DFT results

- bare Si0.5Ge0.5(100), with buckled dimers (p(2×2)), recoil ejection of Ge from the surface, kick 50° from the outward normal at a random open azimuth to the Ge atom, which has 2 Ge-Ge and 1 Ge-Si bonds to the surface and is outermost, 1.22 nm² cell at 0 K, one trajectory after a recoil of 11.74 eV: r²SCAN molecular dynamics displacement of Ge along the outward surface normal after 14.46 fs 0.51 Å, displacement of Ge along the outward surface normal after 30.63 fs 1.01 Å, displacement of Ge along the outward surface normal after 50.62 fs 1.54 Å, displacement of Ge along the outward surface normal after 71.95 fs 2.02 Å, displacement of Ge along the outward surface normal after 96.1 fs 2.52 Å, displacement of Ge along the outward surface normal after 122.44 fs 3.01 Å